Simulation summary

* CNZr3 (space group R32): r2SCAN DOS within ~0.2 eV of E_F 0.739 states/eV per atom